Relaxed structures from a DFT study of these cases:
- an O vacancy with added 2 H near the interface of amorphous Al2O3 on SnO(001)
- an O vacancy near the interface of amorphous Al2O3 on SnO(001)

They can include metastable forms and reference structures, such as a clean host or a free molecule. Learned potentials proposed many of the starting structures, and made any amorphous part.

A periodic cell (Al50H2O122Sn48, charge +2), relaxed in r2SCAN+rVV10:
222
Lattice="10.7281 0 0 0 10.7281 0 0 0 28.4067" pbc="T T T"
Sn 1.742 2.147 1.639
Sn 7.068 2.149 1.572
Sn 4.517 4.793 1.59
Sn 9.966 4.875 1.559
Sn 7.112 7.565 1.557
Sn 9.674 10.236 1.579
Sn 1.798 7.563 1.826
Sn 4.246 10.149 1.817
O 8.552 3.535 2.623
O 8.585 6.224 2.647
O 5.621 0.782 2.735
O 0.271 0.852 2.743
O 5.896 6.147 2.739
O 8.299 0.87 2.825
O 3.183 3.473 2.807
O 3.213 6.164 2.769
O 5.67 8.82 2.798
O 0.302 8.911 2.767
O 8.354 8.906 2.825
O 2.932 0.801 2.937
O 0.5 3.529 2.866
O 5.869 3.459 2.855
O 0.545 6.224 2.877
O 2.981 8.824 3.116
Sn 7.255 4.848 3.837
Sn 9.748 2.204 3.886
Sn 9.754 7.545 3.906
Sn 7.017 10.225 3.928
Sn 4.436 2.155 3.964
Sn 1.86 4.811 3.963
Sn 4.506 7.429 3.989
Sn 1.552 10.249 4.022
Sn 1.744 2.096 6.434
Sn 7.106 2.152 6.41
Sn 4.58 4.772 6.41
Sn 9.932 4.808 6.409
Sn 1.752 7.466 6.419
Sn 7.125 7.533 6.43
Sn 4.292 10.141 6.44
Sn 9.646 10.166 6.428
O 0.281 0.764 7.525
O 5.647 0.79 7.474
O 3.219 3.417 7.543
O 3.217 6.101 7.491
O 8.58 6.179 7.479
O 0.281 8.809 7.532
O 8.32 0.821 7.636
O 8.586 3.501 7.552
O 5.903 6.156 7.614
O 5.639 8.842 7.607
O 2.966 0.736 7.669
O 0.536 3.44 7.686
O 5.907 3.464 7.711
O 0.545 6.123 7.655
O 2.96 8.769 7.714
O 8.324 8.861 7.724
Sn 4.44 2.083 8.716
Sn 9.782 2.112 8.719
Sn 1.901 4.776 8.691
Sn 7.275 4.843 8.698
Sn 4.423 7.448 8.705
Sn 9.802 7.476 8.724
Sn 1.583 10.134 8.721
Sn 6.964 10.229 8.743
Sn 4.515 4.897 10.88
Sn 1.546 1.655 11.264
Sn 10.071 4.738 11.314
Sn 9.449 10.1 11.427
Sn 1.851 7.419 11.606
Sn 7.152 7.37 11.56
Sn 6.993 1.9 11.763
Sn 4.227 10.093 11.821
H 4.11 2.539 11.91
O 8.853 6.322 12.011
O 3.269 5.935 12.123
O 10.527 0.957 12.154
O 4.016 3.395 12.375
O 5.191 1.081 12.462
O 6.111 5.558 12.483
O 2.467 0.241 12.555
O 7.873 0.194 12.636
O 0.644 5.939 12.607
O 1.032 3.172 12.704
O 9.013 3.62 12.767
O 10.546 8.909 12.819
H 5.481 5.927 13.138
O 7.761 8.167 13.42
O 2.426 8.234 13.501
Sn 2.195 4.697 13.569
Sn 9.681 7.225 13.649
O 5.078 9.31 13.606
Sn 10.212 2.24 13.846
Sn 7.389 4.294 13.997
Sn 1.321 9.971 14.073
Sn 4.856 2.295 14.219
Sn 7.015 9.913 14.273
Sn 4.155 7.662 14.495
O 0.027 4.526 15.659
Al 10.657 6.532 16.014
O 1.786 6.195 16.265
O 3.391 8.643 16.28
O 0.165 8.179 16.603
Al 1.525 4.477 16.715
O 9.096 5.961 16.924
Al 9.673 4.293 17.066
O 3.608 0.764 17.173
O 0.698 1.664 17.233
O 2.804 3.511 17.196
Al 2.606 7.399 17.262
O 9.003 10.673 17.287
Al 3.987 9.878 17.435
O 8.762 2.856 17.473
O 5.96 3.865 17.619
Al 9.926 9.159 17.615
Al 2.388 1.895 17.662
Al 9.85 1.419 17.825
O 8.323 8.434 17.94
O 5.698 9.348 17.927
O 0.346 4.597 18.131
Al 7.419 10.122 18.13
Al 7.134 2.804 18.307
Al 8.362 6.731 18.329
O 4.092 6.919 18.303
O 6.78 1.105 18.646
O 6.67 6.482 18.692
O 1.681 7.04 18.732
Al 5.543 7.828 18.87
O 2.918 9.455 18.852
Al 5.937 4.877 19.024
O 10.7 9.317 19.227
Al 0.489 5.816 19.431
O 9.654 1.161 19.542
O 2.376 1.736 19.542
O 9.439 6.122 19.59
Al 3.258 6.096 19.685
O 7.249 3.915 19.77
Al 1.514 8.494 19.893
O 7.723 10.007 19.934
Al 2.988 0.104 20.007
O 1.964 4.917 20.167
O 4.663 5.137 20.266
Al 6.486 0.656 20.422
Al 9.539 9.963 20.451
O 4.608 0.441 20.627
O 5.713 8.267 20.608
Al 2.175 3.164 20.657
O 0.55 7.174 20.823
Al 10.052 1.911 21.031
O 3.051 7.307 20.983
O 1.936 9.829 21.098
O 8.947 8.363 21.321
O 6.306 2.182 21.352
Al 9.426 6.58 21.375
O 0.678 2.905 21.479
Al 7.237 8.891 21.501
O 3.659 3.084 21.639
Al 7.33 3.748 21.576
O 10.11 0.288 21.794
O 8.928 3.023 21.811
Al 4.693 1.697 21.927
O 7.883 5.681 21.867
Al 4.521 7.825 21.881
Al 1.502 6.296 22.093
O 6.878 10.567 22.066
Al 4.377 4.731 22.152
O 10.609 5.438 22.317
O 5.011 6.359 22.651
Al 2.13 9.317 22.775
Al 10.163 3.773 22.927
O 6.038 4.194 22.944
O 2.681 5.163 22.853
O 3.898 9.106 22.931
O 6.855 8.115 23.044
Al 6.739 6.212 23.112
O 1.533 7.696 23.244
Al 10.537 0.46 23.524
O 4.412 0.985 23.503
Al 7.407 0.495 23.584
O 1.399 10.492 23.81
O 10.576 2.189 23.86
O 7.313 2.159 24.076
O 8.97 10.568 24.077
O 9.133 4.273 24.315
Al 4.695 9.856 24.339
Al 5.881 3.228 24.642
O 4.026 3.55 24.591
Al 2.692 4.708 24.598
O 7.16 6.505 24.806
O 6.435 10.279 24.785
Al 6.938 8.316 24.869
Al 1.474 7.313 24.962
Al 3.756 1.711 25.058
O 1.09 4.195 25.135
O 5.147 8.283 25.227
Al 8.396 2.862 25.414
O 2.921 6.308 25.404
Al 0.519 2.437 25.532
O 10.683 6.604 25.453
O 3.626 10.508 25.596
O 2.12 1.729 25.664
Al 10.098 4.912 25.677
O 5.318 1.913 25.849
O 1.456 8.8 25.796
Al 1.706 10.621 25.785
O 10.707 0.479 25.893
O 6.991 3.909 25.865
Al 9.111 10.476 25.871
O 8.473 8.742 25.973
Al 7.076 5.592 26.32
Al 4.337 7.104 26.302
Al 6.341 0.622 26.399
O 8.044 1.074 26.374
O 9.88 3.201 26.416
Al 9.591 7.442 26.647
O 8.776 5.858 26.834
O 5.574 6.122 26.981
O 3.44 8.149 27.426
Al 3.894 9.905 27.375
Al 1.597 8.607 27.602
O 2.134 10.329 27.643
O 5.556 10.374 27.554
O 10.655 8.09 27.851

A periodic cell (Al50H2O122Sn48, charge +2), relaxed in r2SCAN+rVV10:
222
Lattice="10.7281 0 0 0 10.7281 0 0 0 28.4067" pbc="T T T"
Sn 7.238 2.042 1.615
Sn 4.616 4.675 1.622
Sn 10.057 4.837 1.597
Sn 7.167 7.456 1.596
Sn 9.791 10.209 1.621
Sn 1.912 2.099 1.682
Sn 1.835 7.521 1.842
Sn 4.359 10.041 1.837
O 5.79 0.64 2.739
O 8.703 3.468 2.673
O 3.254 6.085 2.724
O 8.63 6.153 2.699
O 0.448 0.833 2.774
O 5.946 6.011 2.791
O 5.735 8.686 2.85
O 8.422 8.835 2.794
O 0.365 8.898 2.836
O 8.467 0.805 2.93
O 6.021 3.32 2.875
O 3.34 3.4 2.915
O 0.651 3.513 2.862
O 0.585 6.207 2.932
O 3.107 0.727 2.979
O 3.042 8.733 3.141
Sn 9.92 2.164 3.931
Sn 7.349 4.744 3.879
Sn 9.811 7.502 3.94
Sn 4.605 2.04 4.005
Sn 1.965 4.774 3.992
Sn 4.548 7.313 4.007
Sn 7.137 10.123 3.958
Sn 1.684 10.199 4.06
Sn 4.658 4.644 6.449
Sn 7.194 7.38 6.436
Sn 4.475 10.019 6.448
Sn 1.956 2.05 6.482
Sn 7.334 2.029 6.455
Sn 10.033 4.748 6.484
Sn 1.812 7.415 6.486
Sn 9.867 10.124 6.475
O 5.912 0.619 7.477
O 3.247 6.011 7.494
O 0.538 0.744 7.576
O 5.935 5.997 7.646
O 8.615 6.082 7.565
O 5.771 8.682 7.647
O 8.452 8.755 7.634
O 3.224 0.65 7.661
O 8.581 0.718 7.737
O 3.384 3.331 7.686
O 6.071 3.311 7.689
O 0.695 3.422 7.686
O 8.752 3.403 7.653
O 3.09 8.687 7.723
O 0.395 8.794 7.68
O 0.574 6.112 7.759
Sn 2.001 4.726 8.746
Sn 7.344 4.707 8.745
Sn 4.504 7.321 8.731
Sn 7.165 10.075 8.709
Sn 4.672 1.943 8.761
Sn 10 2.049 8.797
Sn 9.846 7.429 8.767
Sn 1.814 10.108 8.784
Sn 4.447 4.747 11.011
H 6.767 10.291 11.164
Sn 10.259 4.637 11.252
Sn 7.294 7.171 11.251
Sn 10.029 10.251 11.307
Sn 2.235 1.885 11.381
Sn 7.454 2.061 11.499
Sn 1.849 7.448 11.532
Sn 4.316 9.793 11.92
O 6.342 10.689 11.96
O 3.197 5.969 12.137
O 8.659 5.914 12.219
O 0.794 0.604 12.384
O 5.989 5.654 12.415
O 0.977 3.319 12.451
O 3.728 3.426 12.504
O 9.065 3.376 12.504
O 0.562 6.072 12.548
O 8.806 0.704 12.575
O 3.548 0.79 12.756
O 10.67 8.853 12.804
O 7.936 8.315 12.91
H 5.418 6.067 13.093
O 2.589 8.472 13.326
Sn 9.665 7.204 13.545
Sn 7.508 4.355 13.643
Sn 2.201 4.692 13.564
Sn 10.273 2.029 13.685
O 5.182 9.241 13.759
Sn 4.713 2.163 13.899
Sn 7.224 10.026 13.886
Sn 1.278 9.945 14.134
Sn 4.128 7.679 14.559
O 10.572 4.616 15.651
Al 10.485 6.582 16.001
O 1.631 6.267 16.258
O 3.284 8.663 16.296
O 10.685 8.253 16.531
Al 1.366 4.534 16.657
O 8.921 6.019 16.924
O 3.455 0.802 17.146
O 2.629 3.547 17.139
Al 9.518 4.355 17.066
O 0.553 1.662 17.246
O 8.839 0.004 17.29
Al 2.519 7.401 17.268
Al 3.856 9.928 17.436
O 8.621 2.91 17.483
Al 2.242 1.937 17.643
Al 9.772 9.22 17.601
O 5.808 3.925 17.664
Al 9.7 1.47 17.833
O 5.569 9.4 17.931
O 8.18 8.492 17.965
O 0.209 4.657 18.111
Al 7.28 10.18 18.155
Al 6.992 2.86 18.318
Al 8.231 6.789 18.348
O 3.981 6.949 18.325
O 6.642 1.16 18.668
O 6.546 6.54 18.73
O 1.558 7.104 18.724
Al 5.422 7.886 18.89
O 2.806 9.509 18.864
Al 5.822 4.934 19.064
O 10.569 9.372 19.209
Al 0.373 5.865 19.417
O 2.264 1.791 19.534
O 9.515 1.206 19.552
O 9.324 6.176 19.593
Al 3.146 6.138 19.71
O 7.139 3.966 19.79
Al 1.382 8.556 19.88
Al 2.871 0.161 20.014
O 7.594 10.064 19.952
O 1.847 4.962 20.151
O 4.549 5.189 20.304
Al 6.364 0.713 20.444
Al 9.418 10.022 20.447
O 4.487 0.496 20.646
O 5.591 8.324 20.627
Al 2.062 3.213 20.655
O 0.438 7.228 20.821
Al 9.933 1.964 21.033
O 2.936 7.345 21.005
O 1.814 9.88 21.1
O 8.833 8.418 21.319
O 6.187 2.237 21.374
Al 9.317 6.634 21.378
O 0.564 2.954 21.476
Al 7.124 8.946 21.514
Al 7.22 3.799 21.593
O 3.538 3.135 21.654
O 10 0.34 21.794
O 8.817 3.072 21.828
Al 4.573 1.751 21.945
O 7.776 5.734 21.88
Al 4.404 7.87 21.899
Al 1.39 6.358 22.099
O 6.765 10.621 22.086
Al 4.266 4.782 22.176
O 10.501 5.492 22.321
O 4.903 6.412 22.68
Al 2.018 9.371 22.779
Al 10.058 3.825 22.935
O 2.565 5.217 22.86
O 3.785 9.157 22.943
O 5.933 4.248 22.962
Al 6.636 6.268 23.129
O 6.757 8.168 23.059
O 1.417 7.755 23.253
Al 10.436 0.513 23.519
O 4.302 1.033 23.52
Al 7.309 0.549 23.597
O 1.292 10.543 23.823
O 10.479 2.239 23.87
O 7.21 2.213 24.089
O 8.875 10.623 24.089
O 9.035 4.323 24.327
Al 4.592 9.909 24.346
O 3.92 3.603 24.597
Al 2.583 4.759 24.605
Al 5.779 3.284 24.655
O 7.067 6.559 24.822
O 6.336 10.332 24.797
Al 6.845 8.37 24.884
Al 1.37 7.37 24.971
Al 3.653 1.764 25.073
O 0.989 4.242 25.152
O 5.051 8.336 25.235
Al 8.296 2.914 25.426
O 2.818 6.361 25.403
Al 0.417 2.483 25.546
O 10.584 6.654 25.466
O 3.525 10.554 25.61
O 2.021 1.776 25.686
Al 10 4.96 25.691
O 1.352 8.852 25.816
Al 1.607 10.67 25.809
O 10.612 0.531 25.928
O 5.216 1.97 25.859
O 6.893 3.961 25.878
Al 9.018 10.53 25.882
O 8.386 8.795 25.995
Al 6.982 5.643 26.335
Al 4.241 7.146 26.297
Al 6.244 0.679 26.401
O 7.947 1.128 26.379
O 9.779 3.249 26.427
Al 9.503 7.487 26.672
O 8.683 5.904 26.851
O 5.472 6.165 26.985
O 3.349 8.187 27.423
Al 3.809 9.939 27.378
Al 1.517 8.638 27.619
O 5.461 10.434 27.56
O 2.058 10.361 27.679
O 10.584 8.106 27.882

A periodic cell (Al50H2O122Sn48, charge +2), relaxed in r2SCAN+rVV10:
222
Lattice="10.7281 0 0 0 10.7281 0 0 0 28.4067" pbc="T T T"
Sn 7.118 2.145 1.612
Sn 4.538 4.82 1.634
Sn 9.984 4.912 1.606
Sn 7.142 7.551 1.602
Sn 9.722 10.275 1.625
Sn 1.788 2.205 1.684
Sn 4.284 10.177 1.845
Sn 1.814 7.62 1.866
O 8.584 3.537 2.647
O 8.601 6.224 2.727
O 5.674 0.775 2.784
O 0.329 0.912 2.78
O 5.914 6.143 2.801
O 3.226 6.22 2.794
O 5.702 8.819 2.802
O 8.39 8.907 2.826
O 0.337 8.973 2.825
O 8.357 0.873 2.883
O 3.217 3.526 2.87
O 5.901 3.454 2.861
O 0.532 3.592 2.894
O 0.559 6.285 2.912
O 2.993 0.854 2.965
O 3.015 8.876 3.139
Sn 9.794 2.241 3.928
Sn 7.275 4.837 3.887
Sn 4.483 2.182 4.003
Sn 1.883 4.87 4.007
Sn 4.533 7.462 4.025
Sn 9.782 7.58 3.957
Sn 7.062 10.215 3.962
Sn 1.606 10.304 4.064
Sn 7.169 2.121 6.447
Sn 1.815 2.162 6.437
Sn 4.602 4.832 6.463
Sn 9.958 4.867 6.464
Sn 1.802 7.535 6.497
Sn 7.171 7.514 6.52
Sn 4.396 10.161 6.475
Sn 9.737 10.175 6.486
O 8.613 3.481 7.546
O 0.378 0.829 7.551
O 3.06 0.805 7.641
O 5.752 0.772 7.575
O 3.234 3.5 7.568
O 3.246 6.178 7.594
O 8.609 6.161 7.643
O 5.739 8.834 7.628
O 0.365 8.872 7.627
O 8.424 0.798 7.707
O 0.559 3.514 7.66
O 5.922 3.467 7.657
O 0.575 6.194 7.714
O 5.926 6.152 7.724
O 3.06 8.846 7.731
O 8.413 8.849 7.754
Sn 4.497 2.124 8.737
Sn 9.865 2.148 8.699
Sn 1.932 4.829 8.731
Sn 7.289 4.782 8.749
Sn 4.485 7.5 8.793
Sn 9.854 7.516 8.819
Sn 1.706 10.217 8.769
Sn 7.064 10.215 8.808
Sn 10.173 4.762 11.134
Sn 1.947 2.108 11.176
H 9.412 2.211 11.157
Sn 6.874 2.55 11.197
Sn 4.487 4.872 11.217
Sn 6.806 7.573 11.418
Sn 1.829 7.615 11.54
Sn 10.05 10.212 11.519
H 6.669 0.024 11.56
O 8.954 2.591 11.94
O 3.334 3.417 12.238
Sn 4.122 10.38 12.24
O 0.668 3.433 12.279
O 6.404 0.497 12.376
O 8.727 5.605 12.44
O 0.645 6.038 12.445
O 0.822 0.755 12.456
O 3.254 6.131 12.484
O 0.098 8.557 12.453
O 5.878 6.01 12.582
O 5.377 8.706 12.573
O 8.033 8.279 12.975
O 2.789 8.755 13.172
O 9.119 0.07 13.311
Sn 2.037 4.588 13.442
Sn 9.722 7.147 13.434
Sn 7.169 4.587 13.505
Sn 10.181 1.883 13.718
Sn 4.446 7.3 13.9
Sn 7.363 10.011 14.012
O 3.63 0.419 14.215
Sn 1.836 10.055 14.549
Sn 4.28 2.05 15.516
O 10.485 4.479 15.55
Al 10.39 6.418 15.857
O 1.533 6.159 16.061
Al 1.399 4.402 16.326
O 2.944 8.806 16.311
O 2.561 3.137 16.652
O 0.087 8.075 16.665
O 8.962 5.896 16.918
Al 9.582 4.235 17.049
Al 1.871 7.609 16.961
O 3.543 0.752 17.101
O 0.53 1.374 17.302
O 8.85 10.621 17.282
O 8.645 2.83 17.523
Al 3.851 9.766 17.463
Al 9.824 9.139 17.636
Al 2.151 1.753 17.691
O 5.705 3.759 17.729
Al 9.658 1.357 17.869
O 5.597 9.328 17.916
O 0.384 4.514 17.964
O 8.255 8.378 17.955
Al 7.299 10.077 18.142
Al 7.003 2.791 18.359
Al 8.319 6.676 18.353
O 4.151 6.889 18.357
O 1.639 7.068 18.645
O 6.674 1.078 18.657
O 6.66 6.442 18.76
Al 5.521 7.794 18.885
O 2.827 9.564 18.911
Al 5.814 4.896 19.055
O 10.641 9.316 19.215
Al 0.496 5.758 19.303
O 2.346 1.759 19.505
O 9.45 6.025 19.545
O 9.516 1.123 19.587
Al 3.228 6.148 19.623
O 7.166 3.929 19.765
Al 1.481 8.487 19.898
O 7.646 9.979 19.93
O 1.952 4.898 20.044
Al 2.918 0.127 20.109
O 4.582 5.135 20.321
Al 6.429 0.637 20.45
Al 9.479 9.958 20.456
O 5.671 8.273 20.626
O 4.545 0.457 20.673
Al 2.139 3.193 20.651
O 0.513 7.14 20.773
O 2.974 7.331 20.962
Al 9.983 1.899 21.052
O 1.846 9.835 21.138
Al 9.409 6.546 21.331
O 8.905 8.331 21.277
O 6.269 2.18 21.354
O 0.627 2.898 21.417
Al 7.198 8.872 21.507
O 3.6 3.079 21.65
Al 7.278 3.763 21.573
O 10.063 0.275 21.809
O 8.877 3.036 21.814
O 7.844 5.679 21.852
Al 4.455 7.827 21.87
Al 4.66 1.722 21.959
Al 1.442 6.318 22.089
O 6.854 10.559 22.073
Al 4.327 4.749 22.153
O 10.569 5.436 22.318
O 4.965 6.378 22.662
O 2.623 5.172 22.827
Al 2.075 9.318 22.806
Al 10.1 3.787 22.941
O 5.987 4.199 22.939
O 3.845 9.108 22.935
Al 6.704 6.223 23.111
O 6.85 8.114 23.057
O 1.463 7.702 23.25
Al 10.494 0.461 23.545
O 4.372 0.99 23.519
Al 7.362 0.495 23.596
O 10.547 2.2 23.839
O 1.36 10.504 23.831
O 7.261 2.163 24.081
O 8.924 10.572 24.089
O 9.074 4.276 24.323
Al 4.647 9.854 24.352
Al 5.831 3.237 24.649
O 3.975 3.558 24.583
Al 2.639 4.717 24.584
O 7.114 6.499 24.811
O 6.388 10.282 24.79
Al 6.899 8.314 24.88
Al 1.416 7.319 24.976
Al 3.709 1.714 25.072
O 1.036 4.205 25.117
O 5.103 8.281 25.222
Al 8.34 2.86 25.432
O 2.87 6.315 25.391
Al 0.476 2.448 25.524
O 10.628 6.608 25.462
O 3.582 10.515 25.607
O 2.074 1.739 25.676
Al 10.04 4.918 25.685
O 1.408 8.806 25.808
Al 1.663 10.628 25.806
O 10.66 0.49 25.884
O 5.27 1.925 25.859
O 6.941 3.911 25.875
Al 9.066 10.479 25.883
O 8.428 8.745 25.987
Al 7.025 5.594 26.33
Al 4.287 7.109 26.3
Al 6.293 0.629 26.403
O 7.997 1.083 26.375
O 9.836 3.202 26.411
Al 9.543 7.442 26.669
O 8.727 5.856 26.84
O 5.519 6.122 26.976
O 3.397 8.155 27.426
Al 3.853 9.91 27.399
O 5.52 10.368 27.549
Al 1.556 8.61 27.624
O 2.092 10.335 27.656
O 10.617 8.086 27.862

A periodic cell (Al50H2O122Sn48, charge +2), relaxed in r2SCAN+rVV10:
222
Lattice="10.7281 0 0 0 10.7281 0 0 0 28.4067" pbc="T T T"
Sn 7.247 1.963 1.644
Sn 10.054 4.788 1.623
Sn 7.17 7.378 1.634
Sn 9.783 10.15 1.632
Sn 1.924 2.058 1.692
Sn 4.627 4.629 1.656
Sn 1.851 7.478 1.844
Sn 4.367 9.989 1.845
O 8.712 3.399 2.703
O 5.795 0.574 2.788
O 0.449 0.794 2.774
O 3.269 6.041 2.774
O 8.636 6.08 2.772
O 8.424 8.765 2.828
O 0.367 8.858 2.841
O 6.026 3.254 2.893
O 0.658 3.474 2.881
O 5.954 5.943 2.855
O 5.737 8.616 2.87
O 3.108 0.69 3.012
O 8.47 0.737 2.995
O 3.35 3.363 2.954
O 0.597 6.17 2.958
O 3.04 8.692 3.182
Sn 9.935 2.108 3.945
Sn 7.354 4.662 3.917
Sn 4.609 1.987 4.03
Sn 1.968 4.735 4.013
Sn 4.548 7.271 4.04
Sn 9.831 7.456 3.965
Sn 7.133 10.046 3.99
Sn 1.679 10.156 4.068
Sn 7.343 1.913 6.471
Sn 1.947 2.012 6.54
Sn 4.655 4.618 6.515
Sn 10.047 4.71 6.499
Sn 7.195 7.296 6.504
Sn 1.818 7.39 6.538
Sn 4.438 9.946 6.522
Sn 9.815 10.055 6.508
O 5.864 0.532 7.565
O 0.518 0.709 7.591
O 8.756 3.307 7.608
O 3.256 5.989 7.6
O 5.743 8.589 7.647
O 6.066 3.201 7.682
O 0.71 3.401 7.703
O 8.632 5.991 7.669
O 8.433 8.665 7.699
O 0.373 8.76 7.688
O 3.212 0.642 7.819
O 8.548 0.625 7.832
O 3.412 3.303 7.808
O 5.95 5.901 7.751
O 0.584 6.085 7.788
O 3.056 8.68 7.82
Sn 4.687 1.892 8.727
Sn 9.986 2.002 8.808
Sn 7.376 4.595 8.774
Sn 1.982 4.71 8.823
Sn 4.515 7.281 8.811
Sn 9.856 7.38 8.825
Sn 7.135 9.976 8.826
Sn 1.735 10.06 8.848
Sn 6.651 1.946 11.05
Sn 10.194 4.626 11.216
Sn 4.594 4.69 11.151
Sn 2.098 1.891 11.344
Sn 7.09 7.173 11.29
Sn 1.801 7.46 11.336
Sn 4.368 9.887 11.437
Sn 9.809 10.157 11.567
H 8.855 2.347 11.821
O 3.253 6.034 12.253
O 5.959 0.382 12.429
O 0.596 0.722 12.407
O 0.934 3.381 12.427
O 8.64 5.714 12.371
O 0.581 6.05 12.436
O 5.606 8.438 12.429
O 9.085 3.034 12.484
O 3.613 3.337 12.512
O 5.925 5.741 12.496
O 8.235 8.376 12.649
O 0.246 8.701 12.557
O 3.264 0.645 12.779
O 2.97 8.666 12.756
Sn 9.781 7.178 13.415
O 8.861 0.149 13.496
Sn 7.264 4.349 13.458
Sn 2.194 4.671 13.566
Sn 4.756 1.927 13.711
Sn 4.426 7.181 13.73
Sn 6.922 9.681 13.797
Sn 10.505 2.156 13.896
Sn 1.79 10.051 13.879
H 9.323 10.504 14.264
O 10.453 4.548 15.585
Al 10.363 6.541 15.904
O 1.46 6.263 16.059
O 3.041 8.802 16.308
Al 1.319 4.543 16.552
O 0.07 8.228 16.611
O 2.522 3.411 16.856
O 8.899 6.044 16.888
Al 1.855 7.731 16.95
Al 9.482 4.369 17.079
O 8.829 0.028 17.233
O 0.496 1.572 17.24
O 8.579 2.946 17.5
Al 3.821 9.782 17.514
O 5.756 4.017 17.619
Al 9.817 9.284 17.621
Al 2.134 1.964 17.727
O 3.367 0.706 17.762
Al 9.635 1.498 17.844
O 8.258 8.519 17.913
O 5.592 9.384 17.919
O 0.235 4.687 18.031
Al 7.271 10.197 18.139
Al 6.909 2.948 18.326
O 4.263 6.721 18.422
Al 8.296 6.832 18.361
O 6.651 1.209 18.64
O 1.637 7.107 18.619
O 6.683 6.613 18.852
Al 5.467 7.887 18.932
Al 5.702 5.103 18.989
O 2.936 9.332 18.998
O 10.637 9.421 19.189
Al 0.439 5.905 19.362
O 9.509 1.238 19.556
O 2.153 1.929 19.586
O 9.395 6.168 19.558
Al 3.185 6.157 19.663
Al 2.945 0.262 19.782
O 7.049 4.055 19.75
Al 1.515 8.565 19.906
O 7.617 10.096 19.92
O 1.853 4.991 20.115
Al 6.369 0.765 20.423
O 4.529 5.154 20.384
Al 9.463 10.059 20.433
O 4.5 0.569 20.594
Al 2.036 3.287 20.742
O 5.612 8.384 20.657
O 0.478 7.264 20.755
Al 9.914 2.022 21.033
O 2.927 7.367 20.984
O 1.844 9.993 21.046
Al 9.338 6.668 21.343
O 8.866 8.454 21.277
O 6.181 2.287 21.366
O 0.513 3.047 21.53
Al 7.185 3.873 21.537
Al 7.151 8.989 21.504
O 3.501 3.159 21.735
O 9.997 0.396 21.79
O 8.784 3.142 21.797
Al 4.56 1.782 21.918
O 7.787 5.796 21.856
Al 4.393 7.912 21.879
Al 1.406 6.433 22.072
O 6.796 10.672 22.061
Al 4.273 4.828 22.188
O 10.509 5.575 22.32
O 4.91 6.478 22.698
Al 2.035 9.486 22.715
Al 10.041 3.894 22.903
O 2.556 5.28 22.853
O 3.793 9.208 22.926
O 5.95 4.309 22.966
Al 6.654 6.326 23.116
O 6.822 8.225 23.064
O 1.422 7.853 23.207
Al 10.435 0.574 23.506
O 4.322 1.069 23.509
Al 7.32 0.603 23.579
O 1.298 10.617 23.81
O 10.44 2.295 23.885
O 7.226 2.261 24.092
O 8.883 10.673 24.089
O 9.045 4.395 24.316
Al 4.605 9.969 24.316
Al 5.798 3.345 24.639
O 3.93 3.669 24.592
Al 2.587 4.822 24.592
O 7.074 6.612 24.821
O 6.349 10.39 24.79
Al 1.38 7.447 24.918
Al 6.866 8.425 24.875
Al 3.663 1.83 25.045
O 1.002 4.298 25.16
O 5.069 8.401 25.236
Al 8.316 2.978 25.403
O 2.824 6.433 25.377
O 10.605 6.719 25.449
Al 0.421 2.542 25.539
O 3.529 10.601 25.586
O 2.03 1.833 25.665
Al 10.019 5.022 25.673
Al 1.612 0.004 25.773
O 5.22 2.027 25.845
O 1.349 8.915 25.793
O 10.622 0.587 25.944
O 6.908 4.014 25.875
Al 9.025 10.592 25.878
O 8.407 8.852 26.007
Al 6.996 5.698 26.328
Al 4.254 7.194 26.273
Al 6.247 0.736 26.387
O 7.951 1.176 26.394
O 9.787 3.315 26.424
Al 9.53 7.545 26.661
O 8.702 5.967 26.848
O 5.482 6.219 26.985
Al 3.817 9.986 27.323
O 3.354 8.233 27.408
Al 1.534 8.692 27.576
O 5.446 10.517 27.57
O 2.078 10.408 27.674
O 10.62 8.139 27.892
